| compound | space group | system | theory | result |
|---|---|---|---|---|
| LaYC$_4$ | No. 129 | 2:2 superlattice | r2SCAN-L | density of states N(E) averaged over approximately E$_F$ ± 0.4 eV 0.310 states/eV per atom |
| ordered Ca$_2$Pt$_2$Zn$_{0.5}$Cd$_{0.5}$ | No. 59 | 2:2 superlattice | HSE06 | theoretical band gap 0.00 eV |